Simulation summary

Crystal; Space group; System; Method; Result
Sr2TiNbO6; P4/mmm, tetragonal; -1.6% [100] uniaxial strain; GGA-PBE; "lattice constant c 8.036 Å; density 5.370 g/cm³; mean distance to the nearest neighbour 2.136 Å; shortest distance from Ti to its first shell of neighbours 1.972 Å; longest distance from Ti to its first shell of neighbours 2.011 Å; mean transverse strain 0.358 %"
Mn2PCl; P3m1, trigonal; AFM, alternating (0001) planes; GGA-PBEsol; lattice constant c 7.630 Å